DFT results

compound & symmetry & case & theory & mobility of electrons at 300 K by AMSET [cm²/(V s)] & mobility of electrons at 300 K by AMSET along the second-best axis [cm²/(V s)] & share of polar phonons in the pure crystal's scattering of electrons at 300 K [%] & rate at which polar phonons scatter electrons in the pure crystal at 300 K [per ps] & mobility with 10¹⁹ electrons per cm³ at 300 K by AMSET [cm²/(V s)] & conductivity with 10¹⁹ electrons per cm³ at 300 K by AMSET [S/cm] \\
\hline
BaSnGeSbAs & P4_2, no. 77 & temperature: 300, bands: hse06, carriers: electrons, doping: 19 & AMSET without the carriers' screening of phonons (r2SCAN's bands fitted to HSE06's, with spin-orbit coupling) & 118 & 152 & 98 & 48.4 & 100 & 161 \\
MgB4 & Pnma & temperature: 300, bands: hse06, carriers: electrons, doping: 19 & AMSET (r2SCAN's bands fitted to HSE06's, without spin-orbit coupling) & 88 & 93 & 97 & 41.3 & 85 & 136 \\